formula & symmetry & case & method & remark & result & experimental value \\
\hline
strontium iodide & Pnma, no. 62 & (100) facet, 12.6 Å film & PBE+D3 & - & ionization energy 6.31 eV & - \\
InGa2AlO6 & R3 & Cd substituting for Al, 1 in 4 & PET-OMat-S+D3(BJ) (machine-learned potential) & - & substitution energy 6.52 eV & - \\
BaMn2P2 & I4/mmm, no. 139 & (101) facet, 10.8 Å film & vdW-DF-C09 & doubtful: it includes the strain energy of another functional's geometry & surface energy 1.65 J/m² & - \\
C2SiTa & P63mc, no. 186 & - & DFT-PBE & - & bulk modulus 199 GPa & - \\
ordered Si1.5Ge1.5N4 & R-3m, no. 166 & - & DFT-PBE & - & mean electronic relative permittivity 6.103 & - \\
ordered PtSi0.25Ge0.75 & Pm, no. 6 & - & DFT-PBE & - & density of states within about 0.4 eV of the Fermi level 0.261 states/eV per atom & - \\
Pb4S5Sn & C2/m, no. 12 & - & MACE-MPA-0 (machine-learned potential) & - & formation energy -0.51 eV per atom & - \\
6R-CaSi2 & R-3m & Ti substituting for Ca, 1 in 8 & DFT-PBEsol & - & lattice constant a 3.826 Å; lattice constant c 29.12 Å; mean distance from the doped site to its 7 nearest neighbours 2.822 Å; change in volume per atom -3.719 % & - \\
AuCrS2 & R-3m, no. 166 & neutral interstitial O, 28-atom cell & DFT-PBE & - & theoretical widest gap near the Fermi level 0.640 eV; theoretical gap between filled and empty levels 0.640 eV & - \\
Cd2Mg3Te6Zn & Cm, no. 8 & - & DFT-PBEsol & - & formation energy -0.60 eV per atom & - \\
In3P2As & Imm2 & (010) surface, 6.4 Å film & MS2 & doubtful: it includes the strain energy of another functional's geometry & surface energy 0.71 J/m² & - \\
wurtzite CdO & P63mc & (11-20) surface, 7.3 Å film & PBE+D3 & - & theoretical band gap 0.76 eV & bulk CdO (Fm-3m): optical gap = 2.5 eV \\
ordered AlP0.2As0.8 & R3m, no. 160 & - & DFT-PBE & - & theoretical smallest direct gap 1.856 eV & - \\
AlAsInSb & P3m1, no. 156 & neutral Sb on the In site, 36-atom cell & DFT-HSE06 & doubtful: the step to a band edge, which was taken from another method's bands, may not hold here & theoretical widest gap near the Fermi level 1.036 eV; theoretical gap between filled and empty levels 1.036 eV & - \\
ordered In0.8Ga0.2As & Cm, no. 8 & N on the As site (site 1 of 5), 1 in 15 & PBE+D3(BJ) & doubtful: it includes the strain energy of another functional's geometry & substitution energy 0.98 eV & - \\
rhombohedral trinickel disulfide & - & (0001) facet, 9.3 Å film & PET-OMat-S (machine-learned potential) & - & surface energy 1.14 J/m² & - \\
beta-elemental mercury & I4/mmm, no. 139 & (101) facet, 12.5 Å film & PET-OMAD-S (machine-learned potential) & doubtful & surface energy 0.25 J/m² & - \\
As3Ga2In & P3m1, no. 156 & (11-20) facet, 4.2 Å film & DFT-PBE & - & theoretical smallest direct gap 1.728 eV & - \\
AgMg & R-3m, no. 166 & (10-10) facet, 3.5 Å film & PET-OMAD-S (machine-learned potential) & - & surface energy 0.90 J/m² & - \\
Pb2HfZrS6 & Pmc21 & - & DFT-PBE & - & electron effective mass 0.67 electron masses & - \\
HfO4Sn & P21/m, no. 11 & - & DFT-PBEsol & - & theoretical band gap 2.72 eV & - \\
TiSe & P63/mmc & (10-10) surface, 5.8 Å film & DFT-PBEsol & - & surface energy 0.84 J/m² & - \\
BN & P-6m2 & C substituting for N (site 1 of 2), 3.12% C & r²SCAN+rVV10 & - & lattice constant a 2.507 Å; lattice constant c 6.499 Å; mean distance from the doped site to its 3 nearest neighbours 1.507 Å; change in volume per atom 0.394 % & - \\
GaAlAs2 & Pmn21 & (100) surface, 6.1 Å film & HSE06@PBE & - & ionization energy 5.61 eV & - \\